{"compound": "monoclinic tetraboron carbide", "space_group": "Cm, monoclinic", "system": "arsenic atom occupying a carbon lattice site (AsC), at the 2a Wyckoff position with 6 B nearest neighbours, average distance 1.74 Å", "method": "DD-RSH-CAM", "distance between As and its nearest neighbor B in the +1 charge state [angstrom]": 1.87, "displacement of As from the lattice site in charge state +1 [angstrom]": 0.18, "distance between As and its nearest neighbor B in the -1 charge state [angstrom]": 1.91, "displacement of As from the lattice site in charge state -1 [angstrom]": 0.29}